Calculated properties

The reaction H* → H(g) (desorption of a radical) at a surface Ga atom on otherwise clean (110)-oriented GaAs surface (with a bare neighbouring As atom, 1.35 nm² surface cell) was studied in r²SCAN+rVV10, where its length of the Ga-H bond before it breaks equals 1.55 Å.